DFT results

crystal & space group & case & method & remark & result \\
\hline
Heusler Ni2ZnGe & - & - & r²SCAN & - & density of states within about 0.2 eV of the Fermi level 0.442 states/eV per atom; mean Fermi velocity 6.861 10⁵ m/s \\
C1 Si1 Sn1 V1 & Pmm2 & - & GGA-PBE & not the ground state; doubtful & density of states within about 0.2 eV of the Fermi level 0.784 states/eV per atom; mean Fermi velocity 2.239 10⁵ m/s \\
Hf2 I3 P3 & Pm & (001) in-plane biaxial strain of +0.8% & GGA-PBE & - & density of states within about 0.2 eV of the Fermi level 0.187 states/eV per atom \\
FeB-type titanium monosilicide & Pnma & (100) in-plane biaxial strain of +1% & GGA-PBE & - & density of states within about 0.2 eV of the Fermi level 0.300 states/eV per atom \\
Co2 Ru1 Si3 V3 & Imm2 & (001) in-plane biaxial strain of -1.2% & GGA-PBEsol & - & density of states within about 0.2 eV of the Fermi level 0.498 states/eV per atom; energy relative to the unstrained cell 3.620 meV/atom; mean in-plane stress, positive in tension -3.383 GPa \\
Mo1 Nb1 S2 Se2 & P3m1 & (0001) in-plane biaxial strain of +1.6% & GFN1-xTB (tight binding) & - & density of states within about 0.2 eV of the Fermi level 0.801 states/eV per atom; energy relative to the unstrained cell 4.284 meV/atom; mean in-plane stress, positive in tension 2.230 GPa \\
Mg1 Ni1 Zn1 & Imma & under 6 GPa & r²SCAN & - & density of states within about 0.2 eV of the Fermi level 0.400 states/eV per atom \\
Mo1 S2 Se2 Ta1 & P3m1 & under 6 GPa & LDA & - & density of states within about 0.2 eV of the Fermi level 0.451 states/eV per atom \\
orthorhombic nickel monosilicide & Pnma & +1% strain along [010], no Poisson relaxation & GGA-PBEsol & - & density of states within about 0.2 eV of the Fermi level 0.245 states/eV per atom; energy relative to the unstrained cell 0.928 meV/atom; uniaxial stress, positive in tension 2.380 GPa \\
wurtzite gallium bismide & - & - & PBE+D4 & doubtful & density of states within about 0.2 eV of the Fermi level 0.062 states/eV per atom \\
Fe2 Ni5 Pt1 & Pmmm & ε_biax = -3.6% in the (100) plane, all other strains zero & GGA-PBEsol & - & density of states within about 0.2 eV of the Fermi level 0.817 states/eV per atom; spin polarisation near the Fermi level -57.27 %; largest spin moment on one atom 2.806 μB; mean in-plane stress, positive in tension -22.43 GPa \\
NbW2SnSi5 & Cm & - & rev-vdW-DF2 & - & density of states within about 0.2 eV of the Fermi level 0.294 states/eV per atom \\
Zr2AsN2 & I4/mmm & at 2 GPa & LAK & - & density of states within about 0.2 eV of the Fermi level 0.168 states/eV per atom \\
Al1 Mo2 Re2 Zn1 & Cm & ε_biax = +3.6% in the (100) plane, all other strains zero & GGA-PBE & - & density of states within about 0.2 eV of the Fermi level 0.583 states/eV per atom; energy relative to the unstrained cell 54.83 meV/atom; mean in-plane stress, positive in tension 14.84 GPa \\
Ge1 Pb1 Se2 & P-6m2 & lattice fixed to that of CdGeSe2 & rVV10 & - & density of states within about 0.2 eV of the Fermi level 0.433 states/eV per atom \\
As2 Au1 Co2 Cu1 & P-4m2 & - & GGA-PBEsol & - & density of states within about 0.2 eV of the Fermi level 0.836 states/eV per atom \\
P1 S1 Te2 Y2 & P-3m1 & - & revPBE & - & density of states within about 0.2 eV of the Fermi level 1.071 states/eV per atom \\
As1 Ga1 In1 N1 & R3m & under +1.12% shear between [0001] and [1-100] & GGA-PBEsol & - & density of states within about 0.2 eV of the Fermi level 0.328 states/eV per atom; energy relative to the unstrained cell 0.127 meV/atom; shear stress 0.196 GPa \\
Co3 Ni1 Si4 & R3 & under 6 GPa & LDA & - & density of states within about 0.2 eV of the Fermi level 0.373 states/eV per atom \\
Hf1 Pt1 Si2 & Pmc21 & (010) in-plane biaxial strain of -3.6% & PBE+SOC & - & density of states within about 0.2 eV of the Fermi level 0.470 states/eV per atom \\
B3 Ga1 N2 Sb2 & Pmm2 & - & LDA & - & density of states within about 0.2 eV of the Fermi level 0.100 states/eV per atom \\
half-Heusler LuAuSn & - & - & PBE+D3(BJ) & - & density of states within about 0.2 eV of the Fermi level 0.076 states/eV per atom \\
Nb1 Se2 Sn1 Te2 & P3m1 & - & rev-vdW-DF2 & - & density of states within about 0.2 eV of the Fermi level 0.815 states/eV per atom \\
Nb3 P4 Ta1 & Pm & +0.5% strain applied along the [001] axis & r²SCAN & - & density of states within about 0.2 eV of the Fermi level 0.636 states/eV per atom \\